DFT results

Q: What does DFT (PBE) give for YScF6 (Fm-3m) (remark: doubtful: it includes the strain energy of another functional's geometry)?
A: The energy of mixing from ScF3 and YF3 in the Pm-3m structure is -2.535 meV/atom.